Simulation summary

In the lab, BaSnO3 (cubic perovskite, Pm-3m) shows a highest zone-centre phonon of 723 cm⁻¹ (single crystal, LO3 mode, flux-grown, far-IR spectroscopy). Within r2SCAN, barium tin oxide (BaSnO3) in R-3 (remark: without LO-TO splitting) is found to have a highest Γ-point phonon frequency of 610 cm⁻¹.
Within rigid-ion Morse (force field), SnBaLi2O4 in I-42m (remark: without LO-TO splitting) is found to have a highest Γ-point phonon frequency of 688 cm⁻¹.
Within HSE06, AlOs3 in Fm-3m (remark: without LO-TO splitting) is found to have a highest Γ-point phonon frequency of 310 cm⁻¹.
ordered Cd0.8Hg0.2S0.6Te0.4 in R3m was studied in SevenNet-0+D3(BJ) (machine-learned potential) (remark: without LO-TO splitting), where its highest Γ-point phonon frequency equals 276 cm⁻¹.